When TaW2Al8 (C2/m) is calculated with DFT (r2SCAN), the transport spin polarisation P$_{t}$ (negative for minority spin) is 0.0 %, the ω$_{p}$,min over all directions is 1.65 eV, the maximum plasma frequency over all directions is 2.13 eV, the electron mean free path–resistivity product λρ_0 is 30.7 10⁻¹⁶ Ω m², the ρλ figure of merit along the optimum axis is 27.0 10⁻¹⁶ Ω m² and the resistivity–mean free path product along the least favorable axis is 41.1 10⁻¹⁶ Ω m².
When Nb$_{3}$As (I$\bar{4}$, No. 82) is calculated with DFT (r2SCAN), the transport spin polarisation P$_{t}$ (negative for minority spin) is 0.0 %, the ω$_{p}$,min over all directions is 1.68 eV, the maximum plasma frequency over all directions is 1.88 eV, the electron mean free path–resistivity product λρ_0 is 31.1 10⁻¹⁶ Ω m², the ρλ figure of merit along the optimum axis is 28.8 10⁻¹⁶ Ω m² and the resistivity–mean free path product along the least favorable axis is 32.3 10⁻¹⁶ Ω m².
When Ca$_{2}$Cu$_{2}$Cl (P6$_{3}$/mmc, No. 194) is calculated with r2SCAN+rVV10, the transport spin polarisation P$_{t}$ (negative for minority spin) is 0.0 %, the RMS Fermi velocity v$_{F}$,rms is 6.38 10⁵ m/s, the ω$_{p}$,min over all directions is 0.74 eV, the electron mean free path–resistivity product λρ_0 is 18.6 10⁻¹⁶ Ω m², the ρλ figure of merit along the optimum axis is 12.6 10⁻¹⁶ Ω m² and the resistivity–mean free path product along the least favorable axis is 434.3 10⁻¹⁶ Ω m².
When BaCu$_{2}$Al (R$\bar{3}$m, No. 166) is calculated with DFT (r2SCAN), the transport spin polarisation P$_{t}$ (negative for minority spin) is 0.0 %.
When Ta2NbSi (I-4) is calculated with DFT (r2SCAN), the transport spin polarisation P$_{t}$ (negative for minority spin) is 0.0 %, the ω$_{p}$,min over all directions is 1.33 eV, the maximum plasma frequency over all directions is 1.80 eV, the electron mean free path–resistivity product λρ_0 is 35.0 10⁻¹⁶ Ω m², the ρλ figure of merit along the optimum axis is 30.4 10⁻¹⁶ Ω m² and the resistivity–mean free path product along the least favorable axis is 49.8 10⁻¹⁶ Ω m².
When Zr$_{5}$RuSn$_{2}$ (I4/mcm, No. 140) is calculated with r2SCAN+rVV10, the transport spin polarisation P$_{t}$ (negative for minority spin) is 11 %, the RMS Fermi velocity v$_{F}$,rms is 2.36 10⁵ m/s, the ω$_{p}$,min over all directions is 1.93 eV, the electron mean free path–resistivity product λρ_0 is 22.3 10⁻¹⁶ Ω m², the ρλ figure of merit along the optimum axis is 14.4 10⁻¹⁶ Ω m² and the resistivity–mean free path product along the least favorable axis is 30.8 10⁻¹⁶ Ω m².
We ran r2SCAN+rVV10 on ordered K$_{0.5}$Na$_{0.5}$Bi (P4/mmm, No. 123) and found that its transport spin polarisation P$_{t}$ (negative for minority spin) is 0.0 %.
When CaPtGe$_{2}$ (Cmcm, No. 63) is calculated with r2SCAN+rVV10, the transport spin polarisation P$_{t}$ (negative for minority spin) is 0.0 %, the RMS Fermi velocity v$_{F}$,rms is 5.76 10⁵ m/s, the ω$_{p}$,min over all directions is 2.93 eV, the electron mean free path–resistivity product λρ_0 is 22.2 10⁻¹⁶ Ω m², the ρλ figure of merit along the optimum axis is 15.8 10⁻¹⁶ Ω m² and the resistivity–mean free path product along the least favorable axis is 30.3 10⁻¹⁶ Ω m².
When HfNiSi$_{3}$ (Cmmm, No. 65) is calculated with DFT (r2SCAN), the transport spin polarisation P$_{t}$ (negative for minority spin) is 0.0 %, the ω$_{p}$,min over all directions is 2.30 eV, the maximum plasma frequency over all directions is 4.00 eV, the electron mean free path–resistivity product λρ_0 is 27.5 10⁻¹⁶ Ω m², the ρλ figure of merit along the optimum axis is 20.6 10⁻¹⁶ Ω m² and the resistivity–mean free path product along the least favorable axis is 51.9 10⁻¹⁶ Ω m².
When TiIrSi (Pnma) is calculated with DFT (r2SCAN), the transport spin polarisation P$_{t}$ (negative for minority spin) is 0.0 %, the ω$_{p}$,min over all directions is 2.12 eV, the maximum plasma frequency over all directions is 2.74 eV, the electron mean free path–resistivity product λρ_0 is 17.9 10⁻¹⁶ Ω m², the ρλ figure of merit along the optimum axis is 15.1 10⁻¹⁶ Ω m² and the resistivity–mean free path product along the least favorable axis is 23.9 10⁻¹⁶ Ω m².
We ran DFT (r2SCAN) on CsTi$_{2}$Cu$_{2}$As$_{3}$ (P$\bar{4}$m2, No. 115) and found that its transport spin polarisation P$_{t}$ (negative for minority spin) is 1 %, its ω$_{p}$,min over all directions is 0.56 eV, its maximum plasma frequency over all directions is 2.40 eV, its electron mean free path–resistivity product λρ_0 is 33.8 10⁻¹⁶ Ω m², its ρλ figure of merit along the optimum axis is 23.4 10⁻¹⁶ Ω m² and its resistivity–mean free path product along the least favorable axis is 323.5 10⁻¹⁶ Ω m².
We ran DFT (r2SCAN) on Sc$_{3}$SnB (Pm$\bar{3}$m, No. 221) and found that its transport spin polarisation P$_{t}$ (negative for minority spin) is 0.0 %, its ω$_{p}$,min over all directions is 1.48 eV, its maximum plasma frequency over all directions is 1.48 eV, its electron mean free path–resistivity product λρ_0 is 62.7 10⁻¹⁶ Ω m², its ρλ figure of merit along the optimum axis is 62.7 10⁻¹⁶ Ω m² and its resistivity–mean free path product along the least favorable axis is 62.7 10⁻¹⁶ Ω m².
We ran r2SCAN+rVV10 on Li$_{5}$Ir$_{2}$PdPt$_{2}$ (Amm2, No. 38) and found that its transport spin polarisation P$_{t}$ (negative for minority spin) is 0.0 %, its RMS Fermi velocity v$_{F}$,rms is 5.86 10⁵ m/s, its ω$_{p}$,min over all directions is 0.97 eV, its electron mean free path–resistivity product λρ_0 is 13.1 10⁻¹⁶ Ω m², its ρλ figure of merit along the optimum axis is 8.2 10⁻¹⁶ Ω m² and its resistivity–mean free path product along the least favorable axis is 196.1 10⁻¹⁶ Ω m².
When Ba4AlSi3 (Pmc21) is calculated with DFT (r2SCAN), the transport spin polarisation P$_{t}$ (negative for minority spin) is -6 %, the ω$_{p}$,min over all directions is 0.96 eV, the maximum plasma frequency over all directions is 1.56 eV, the electron mean free path–resistivity product λρ_0 is 72.0 10⁻¹⁶ Ω m², the ρλ figure of merit along the optimum axis is 56.0 10⁻¹⁶ Ω m² and the resistivity–mean free path product along the least favorable axis is 150.1 10⁻¹⁶ Ω m².
When ScCrC$_{2}$ (P6$_{3}$/mmc, No. 194) is calculated with r2SCAN+rVV10, the transport spin polarisation P$_{t}$ (negative for minority spin) is 0.0 %, the RMS Fermi velocity v$_{F}$,rms is 3.61 10⁵ m/s, the ω$_{p}$,min over all directions is 2.87 eV, the electron mean free path–resistivity product λρ_0 is 15.4 10⁻¹⁶ Ω m², the ρλ figure of merit along the optimum axis is 13.2 10⁻¹⁶ Ω m² and the resistivity–mean free path product along the least favorable axis is 23.5 10⁻¹⁶ Ω m².
When La$_{4}$Zn$_{3}$Sb$_{8}$ (P$\bar{4}$2m, No. 111) is calculated with r2SCAN+rVV10, the transport spin polarisation P$_{t}$ (negative for minority spin) is 0.0 %, the RMS Fermi velocity v$_{F}$,rms is 9.35 10⁵ m/s, the ω$_{p}$,min over all directions is 1.52 eV, the electron mean free path–resistivity product λρ_0 is 27.9 10⁻¹⁶ Ω m², the ρλ figure of merit along the optimum axis is 19.9 10⁻¹⁶ Ω m² and the resistivity–mean free path product along the least favorable axis is 143.5 10⁻¹⁶ Ω m².